Simulation summary

ScN in Fm-3m, in shear on (001) along [110], other stresses relaxed | DFT (PBEsol) (remark: not checked against measurements; in r2SCAN an instability sets in before the peak) | shear strain (engineering) at peak stress: 24.5 %